Calculated properties

ordered K2PtSe0.5S1.5 (C2, no. 5) was studied in HSE06 hybrid DFT (remark: doubtful: it includes the strain energy of another functional's geometry), where its formation energy referenced to the Immm phases of K2PtSe2 and K2PtS2 equals 4.688 meV per atom.